Within r²SCAN, ErPdB4 (Imma) is found to have a formation energy from the elements of -0.6 eV per atom.

YScAs (P4/nmm) was studied in PBE, where its formation energy from the elements equals -1.1 eV per atom.

Within HSEsol, Ag2S (Cmcm) is found to have a formation energy from the elements of -0.1 eV per atom. In experiments on Ag2S (β, acanthite, P21/c), the formation enthalpy is -0.11 eV/atom.

Fe3Co3Si2 (R3m) was studied in r²SCAN, where its formation energy from the elements equals -0.4 eV per atom.